vdW-DF2 predicts that EtNH2 adsorbed on bare cubic TaN(100), distorted (coverage 0.65 per nm², intact) (remark: the thin slab distorts; the surface is metastable, as it has a lower form) has a minimum N-Ta distance between adsorbate N and surface Ta of 2.35 Å.